r2SCAN predicts that Ni2AgS3 [P-3m1, No. 164] has a real dielectric function ε1(633 nm) of 5.4 and an imaginary dielectric function ε2(633 nm) of 22.

r2SCAN gives Ni3Ca5 [I4/mcm, No. 140] a real dielectric function ε1(633 nm) of -6.2 and an imaginary dielectric function ε2(633 nm) of 15.